Computed values

## SrN2Br2 (C2/m, no. 12)
r2SCAN+rVV10 shifted to the HSE06 gap results
refractive index at 589 nm (at 35° from c): 1.57
refractive index at 589 nm (along b): 1.60
refractive index at 589 nm (at 26° from a): 1.64

## Bi2MgFeO6 (R3)
r2SCAN+U shifted to the HSE06 gap results
refractive index at 589 nm (across c): 2.63
refractive index at 589 nm (along c): 2.30

## KMn(SeO4)2 (P-1)
r2SCAN shifted to the HSE06 gap results
refractive index at 589 nm (at 23° from c): 1.76
refractive index at 589 nm (at 32° from a): 1.79
refractive index at 589 nm (at 59° from b): 1.86

## Rb2CuCl4 (Cmce, no. 64)
r2SCAN+rVV10 shifted to the HSE06 gap results
refractive index at 589 nm (along a): 1.77
refractive index at 589 nm (along b): 1.99
refractive index at 589 nm (along c): 1.99

## C5H6N2NiO6 (P-1, no. 2)
r2SCAN+U+rVV10 shifted to the HSE06 gap results
refractive index at 589 nm (nearly perpendicular to the ac plane): 1.50
refractive index at 589 nm (at 18° from a): 1.84
refractive index at 589 nm (at 18° from c): 1.88

## KLi2AcBi2 (P-3m1, no. 164)
r2SCAN+rVV10 shifted to the HSE06 gap results
refractive index at 589 nm (across c): 4.52
refractive index at 589 nm (along c): 3.22

## ordered K2Sn0.5Si0.5S3 (P1, no. 1)
r2SCAN+rVV10 shifted to the HSE06 gap results
refractive index at 589 nm (at 10° from a): 1.94
refractive index at 589 nm (at 31° from c): 2.06
refractive index at 589 nm (at 34° from b): 2.07

## CdIrF6 (R-3, no. 148)
r2SCAN shifted to the HSE06 gap results
refractive index at 589 nm (across c): 1.74
refractive index at 589 nm (along c): 2.00

## Bi2Sn3S8 (C2/m, no. 12)
r2SCAN shifted to the HSE06 gap+SOC results
refractive index at 589 nm (perpendicular to the ab plane): 2.55
refractive index at 589 nm (along b): 3.32
refractive index at 589 nm (along a): 3.37

## Li3Y3SnS8 (R-3m)
r2SCAN shifted to the HSE06 gap results
refractive index at 589 nm (across c): 2.57
refractive index at 589 nm (along c): 2.39

## C13H9N3O6S4 (P-1, no. 2)
r2SCAN+rVV10 shifted to the HSE06 gap results
refractive index at 589 nm (at 50° from b): 1.30
refractive index at 589 nm (at 40° from b): 2.17
refractive index at 589 nm (at 52° from c): 2.30

## NiSbO2 (C2221, no. 20)
r2SCAN+U shifted to the HSE06 gap results
refractive index at 589 nm (along a): 3.30
refractive index at 589 nm (along b): 2.73
refractive index at 589 nm (along c): 2.75

## YHBr2 (R3m, no. 160)
r2SCAN+rVV10 shifted to the HSE06 gap results
refractive index at 589 nm (across c): 2.17
refractive index at 589 nm (along c): 2.08

## C14H28CoN2O16P4 (P-1, no. 2)
r2SCAN+rVV10 shifted to the HSE06 gap results
refractive index at 589 nm (nearly perpendicular to the ac plane): 1.49
refractive index at 589 nm (at 18° from c): 1.59
refractive index at 589 nm (at 11° from a): 1.62

## NiCo5O12 (P-1)
r2SCAN+U+rVV10 shifted to the HSE06 gap results
refractive index at 589 nm (perpendicular to the ab plane): 2.72
refractive index at 589 nm (at 60° from a): 3.61
refractive index at 589 nm (at 30° from b): 3.63

## PaHTeS (R3m)
r2SCAN+rVV10 shifted to the HSE06 gap results
refractive index at 589 nm (across c): 4.66
refractive index at 589 nm (along c): 4.12

## monoclinic Pb3(PO4)2 (C2/c)
r2SCAN shifted to the HSE06 gap+SOC results
refractive index at 589 nm (at 32° from a): 2.09
refractive index at 589 nm (along b): 2.10
refractive index at 589 nm (at 20° from c): 2.12
experiment: refractive index = 1.9702 (single crystal, at 589 nm, in the basal plane)

## BiSnF5 (C2/c, no. 15)
r2SCAN shifted to the HSE06 gap+SOC results
refractive index at 589 nm (along b): 1.79
refractive index at 589 nm (at 20° from a): 1.83
refractive index at 589 nm (at 39° from c): 1.87

## K2CeSi3O9 (P63/m, no. 176)
r2SCAN shifted to the HSE06 gap results
refractive index at 589 nm (across c): 1.66
refractive index at 589 nm (along c): 1.70

## Cs2NaCoO4 (P21/m)
r2SCAN+U shifted to the HSE06 gap results
refractive index at 589 nm (along b): 1.98
refractive index at 589 nm (at 24° from a): 2.00
refractive index at 589 nm (at 27° from c): 2.06

## C10H18N2O6 (P21, no. 4)
r2SCAN+rVV10 shifted to the HSE06 gap results
refractive index at 589 nm (along b): 1.58
refractive index at 589 nm (perpendicular to the bc plane): 1.59
refractive index at 589 nm (along c): 1.75

## ZnCoP2O7 (P-1)
r2SCAN+U shifted to the HSE06 gap results
refractive index at 589 nm (at 8° from c): 1.71
refractive index at 589 nm (at 27° from a): 1.74
refractive index at 589 nm (at 38° from b): 1.75

## BaLa2NiO5 (Immm, no. 71)
r2SCAN+U shifted to the HSE06 gap results
refractive index at 589 nm (along a): 2.11
refractive index at 589 nm (along b): 2.08
refractive index at 589 nm (along c): 2.14

## CsPaAs2 (R-3m)
r2SCAN+rVV10 shifted to the HSE06 gap results
refractive index at 589 nm (across c): 5.72
refractive index at 589 nm (along c): 3.35